{"compound": "tetragonal Sr2FeMoO6", "space_group": "I4/m, tetragonal", "method": "r2SCAN+rVV10", "density of states within about 0.4 eV of the Fermi level [states/eV per atom]": 0.174, "spin polarisation near the Fermi level [%]": -98.99, "largest spin moment on one atom [μB]": 3.856}
{"compound": "Nb2MoNi", "space_group": "P4/mmm, tetragonal", "system": "(110) surface, slab thickness = 6.8 Å", "method": "HISS", "work function [eV]": 4.47}
{"compound": "Cs2NaTiF6", "space_group": "Fm-3m, cubic", "system": "neutral v_{Cs}, cell size N_atoms = 30", "method": "PBEsol", "density of states within about 0.4 eV of the Fermi level [states/eV per atom]": 0.450, "spin polarisation near the Fermi level [%]": 78.69, "net spin moment of the cell [μB]": 2, "largest spin moment on one atom [μB]": 0.605}
{"compound": "SrLa3MgIn3", "space_group": "R3m, rhombohedral", "method": "mBEEF", "density of states within about 0.4 eV of the Fermi level [states/eV per atom]": 0.671}
{"compound": "Sr2Au", "space_group": "Pnnm, orthorhombic", "system": "neutral Sr_{i}, 24-atom simulation cell, Au-rich chemical potentials", "method": "vdW-DF2", "remark": "doubtful: it includes the strain energy of another functional's geometry", "formation energy [eV]": 1.60}
{"compound": "Mg3Cd2ZnSe6", "space_group": "P3m1", "system": "neutral Cd vacancy (site 1 of 2), 48-atom cell, from the pure elements", "method": "r2SCAN+D3(BJ)-ATM", "remark": "doubtful: it includes the strain energy of another functional's geometry", "formation energy [eV]": 3.89}
{"compound": "HgGaSbTe", "space_group": "R3m, rhombohedral", "system": "(11-20) surface, slab thickness = 4.4 Å", "method": "r2SCAN", "mean distance to the nearest neighbour [Å]": 2.640, "distance between the film's outermost nuclei [Å]": 2.772, "shortest distance between two atoms [Å]": 2.603}
{"compound": "WMo10", "space_group": "C2/m, monoclinic", "method": "MACE-MPA-0 (machine-learned potential)", "volume [Å³/atom]": 15.7}
{"compound": "Pb3Se2Te", "space_group": "P2/m, monoclinic", "method": "HSE06", "calculated band gap [eV]": 0.61}
{"compound": "NaSrBi", "space_group": "P-62m, hexagonal", "system": "(10-10) surface, slab thickness = 14.4 Å", "method": "PBEsol+D3(BJ)", "calculated smallest direct gap [eV]": 0.245}
{"compound": "FrLuS2", "space_group": "P63/mmc, hexagonal", "system": "(11-20) surface, slab thickness = 4.0 Å", "method": "HSE12", "remark": "doubtful: it includes the strain energy of another functional's geometry", "surface energy [J/m2]": 0.30}
{"compound": "TlMnSbI6", "space_group": "P312, trigonal", "system": "neutral v_{I}, cell size N_atoms = 27", "method": "r2SCAN+rVV10", "remark": "doubtful: the moment doesn't fit the electron count, so bands are partly filled on this k-mesh", "net spin moment of the cell [μB]": 15, "largest spin moment on one atom [μB]": 4.631}